Simulation summary

[Cd(H3SiO4)(OH)(H2O)4](aq), distorted octahedral, singlet, ligand bound by 1 O, protonated at O ×3; ligand, in any protonation state: silicate
functional: B3LYP-D4/C-PCM with no outer waters
Cd–O(ligand) bond length: 2.301 angstrom
Cd–OH bond length: 2.190 angstrom
length of the shortest Cd–OH₂ bond: 2.352 angstrom
max. cadmium–water bond length r(Cd–Ow): 2.546 angstrom